r2SCAN, against HSE06's band edges predicts that interstitial H in AgCu4I5 (I-4) has a defect's donor level, below the conduction-band bottom of 2.47 eV, a defect's acceptor level, above the valence-band top of 1.05 eV, a defect's deepest level, from the nearer band edge of 1.05 eV and a formation energy of interstitial H⁺ at the valence-band top of 1.47 eV. r2SCAN+rVV10, against HSE06's band edges predicts that the H(i) defect in CuBS2 (Cmc21, orthorhombic) has a defect's donor level, below the conduction-band bottom of 0.89 eV. r2SCAN, against HSE06's band edges predicts that the H(i) defect in InBe2CuTe4 (I-42m, tetragonal) has a defect's donor level, below the conduction-band bottom of 1.00 eV, a defect's acceptor level, above the valence-band top of 0.56 eV, a defect's deepest level, from the nearer band edge of 0.56 eV and a formation energy of interstitial H⁺ at the valence-band top of 1.46 eV. r2SCAN, against HSE06's band edges predicts that the H(i) defect in AlBe5HgCuTe8 (P-42m, tetragonal) has a defect's donor level, below the conduction-band bottom of 1.43 eV, a defect's acceptor level, above the valence-band top of 0.61 eV, a defect's deepest level, from the nearer band edge of 0.61 eV and a formation energy of interstitial H⁺ at the valence-band top of 1.30 eV. r2SCAN+rVV10, against HSE06's band edges predicts that the H(i) defect in MoWS4 (P-6m2, hexagonal) has a defect's donor level, below the conduction-band bottom of 0.50 eV, a defect's deepest level, from the nearer band edge of 0.50 eV and a formation energy of interstitial H⁺ at the valence-band top of 1.38 eV. r2SCAN, against HSE06's band edges gives the P(S) defect in AlLi2NaS3 (Pnma, orthorhombic) a defect's donor level, below the conduction-band bottom of 3.30 eV, a defect's acceptor level, above the valence-band top of 1.95 eV, a defect's deepest level, from the nearer band edge of 1.95 eV, a peak energy of the acceptor's emission of 1.97 eV and a defect's classical barrier to capture of 1.37 eV. r2SCAN+rVV10, against HSE06's band edges predicts that interstitial H in PdS2 (P-1) has a defect's donor level, below the conduction-band bottom of 0.67 eV, a defect's acceptor level, above the valence-band top of 0.99 eV, a defect's deepest level, from the nearer band edge of 0.67 eV and a formation energy of interstitial H⁺ at the valence-band top of 0.57 eV. r2SCAN+rVV10, against HSE06's band edges gives the H(i) defect in rhombohedral germanium selenide a defect's donor level, below the conduction-band bottom of 0.30 eV, a defect's acceptor level, above the valence-band top of 0.35 eV, a defect's deepest level, from the nearer band edge of 0.30 eV and a formation energy of interstitial H⁺ at the valence-band top of 1.25 eV. r2SCAN, against HSE06's band edges gives Ni on Cu's site in CuBe2BS4 (Pmn21) a defect's donor level, below the conduction-band bottom of 2.73 eV, a defect's acceptor level, above the valence-band top of 2.32 eV, a defect's deepest level, from the nearer band edge of 1.34 eV, a peak energy of the acceptor's emission of 2.08 eV and a defect's classical barrier to capture of 4.63 eV. r2SCAN+rVV10, against HSE06's band edges predicts that the P(S) defect in Si2H2S3 (Pnma, orthorhombic) has a defect's donor level, below the conduction-band bottom of 2.81 eV, a defect's acceptor level, above the valence-band top of 2.16 eV, a defect's deepest level, from the nearer band edge of 2.16 eV, a peak energy of the acceptor's emission of 1.63 eV and a defect's classical barrier to capture of 1.10 eV. r2SCAN+rVV10, against HSE06's band edges gives interstitial H in CdAl2SiSb4 (I-42m) a defect's donor level, below the conduction-band bottom of 0.92 eV, a defect's acceptor level, above the valence-band top of 0.52 eV, a defect's deepest level, from the nearer band edge of 0.52 eV and a formation energy of interstitial H⁺ at the valence-band top of 1.24 eV. r2SCAN+rVV10, against HSE06's band edges gives the H(i) defect in TaAu2AgSe4 (P-42m, tetragonal) a defect's donor level, below the conduction-band bottom of 1.12 eV, a defect's acceptor level, above the valence-band top of 0.41 eV, a defect's deepest level, from the nearer band edge of 0.41 eV and a formation energy of interstitial H⁺ at the valence-band top of 1.35 eV.